Simulation summary

r2SCAN+U run on CaTi2O4 [Cmcm], neutral missing Ca atom, Ca-rich finished: formation energy = 3.57 eV
r²SCAN run on BaAgSeF [P4/nmm], neutral Ag vacancy, Ag-rich finished: formation energy = 0.87 eV
r²SCAN run on bilayer strontium ruthenate [I4/mmm], neutral missing Ru atom, Ru-rich finished: formation energy = 1.38 eV
r²SCAN run on Y3RuAl3Sn2 [P-62m], neutral missing Al atom, Al-rich finished: formation energy = 2.19 eV
r²SCAN run on Sc2RhB6 [Pbam], neutral B vacancy, site 4h at 0.02 0.29 0.5, B-rich finished: formation energy = 2.01 eV
r²SCAN run on mercury tungstate [C2/c], neutral missing W atom, W-rich finished: formation energy = 12.35 eV
r²SCAN run on Ta2S3 [P6322], neutral S vacancy, S-rich finished: formation energy = 4.20 eV
r²SCAN run on C16 Zr2Ni [I4/mcm], neutral Zr vacancy, Zr-rich (remark: ends as Ni on Zr's site beside a vacancy of Ni) finished: formation energy = 2.42 eV
r²SCAN run on La2RuAgN [P4/mmm], neutral missing N atom, N-rich finished: formation energy = 3.87 eV
r²SCAN run on Er4Rh7Ge6 [Im-3m], neutral missing Er atom, Er-rich finished: formation energy = 4.39 eV
r2SCAN+rVV10 run on CdAlAsSe [R3m], neutral missing As atom, As-rich finished: formation energy = 4.02 eV
r2SCAN+rVV10 run on Cr3Te4 [C2/m], neutral missing Cr atom, site 2a at 0 0 0, Cr-rich finished: formation energy = 0.47 eV
r²SCAN run on InAlP2 [I-42d], neutral missing In atom, In-rich finished: formation energy = 4.83 eV
r²SCAN run on YPt5Al2 [I4/mmm], neutral missing Al atom, Al-rich finished: formation energy = 2.39 eV
r²SCAN run on iridium disulfide [Pnma], neutral missing S atom, site 4c at 0.49 0.25 0.72, S-rich finished: formation energy = 2.36 eV
r²SCAN run on α-bismuth tetratitanate, neutral missing O atom, site 8f at 0.18 0.26 0.72, O-rich finished: formation energy = 3.76 eV
r²SCAN run on MgZnSeS [R3m], neutral Zn vacancy, Zn-rich finished: formation energy = 4.27 eV
r²SCAN run on V5Sn [Cmmm], neutral V vacancy, site 2a at 0 0 0, V-rich finished: formation energy = 1.06 eV
r²SCAN run on La3RhIn5 [P-62m], neutral missing Rh atom, Rh-rich finished: formation energy = 1.93 eV
r²SCAN run on SrAg2F8 [I422], neutral missing Ag atom, Ag-rich finished: formation energy = 6.36 eV
r²SCAN run on Ti5Se4 [I4/m], neutral missing Se atom, Se-rich finished: formation energy = 4.30 eV
r²SCAN run on Ba6Sr2Mg [C2/m], neutral missing Mg atom, Mg-rich finished: formation energy = 0.35 eV
r²SCAN run on Ti5Si4 [Pnma], neutral Si vacancy, site 4c at 0.04 0.25 0.39, Si-rich finished: formation energy = 3.02 eV
r²SCAN run on Heusler Pd2HfSn [Fm-3m], neutral Hf vacancy, Hf-rich finished: formation energy = 1.44 eV
r²SCAN run on Nb2CrB2 [P4/mbm], neutral missing B atom, B-rich finished: formation energy = 3.24 eV
r²SCAN run on lutetium pyrogermanate [P4_12_12], neutral missing Lu atom, Lu-rich finished: formation energy = 14.88 eV
r²SCAN run on Hf6NiSb2 [P-62m], neutral missing Ni atom, Ni-rich finished: formation energy = 2.19 eV
r²SCAN run on Ba2Mg12Al5 [R-3m], neutral missing Ba atom, Ba-rich finished: formation energy = 2.81 eV
r²SCAN run on ferroelectric orthorhombic zirconia, neutral missing Zr atom, Zr-rich finished: formation energy = 15.65 eV
r²SCAN run on YVO2(SeO3)2 [Aem2], neutral O vacancy, site 4c at 0.47 0.25 0.47, O-rich (remark: Another defect let the crystal relax to a form that is 11 meV per atom lower, so the crystal is unstable at 0 K, and these numbers are for the undistorted form) finished: formation energy = 1.52 eV
r²SCAN run on YMn6Ge6 [P6/mmm], neutral missing Ge atom, site 2d at 1/3 2/3 0.5, Ge-rich finished: formation energy = 2.33 eV
r²SCAN run on 10H-zinc sulfide, neutral missing Zn atom, site 2b at 1/3 2/3 0.1, Zn-rich finished: formation energy = 4.66 eV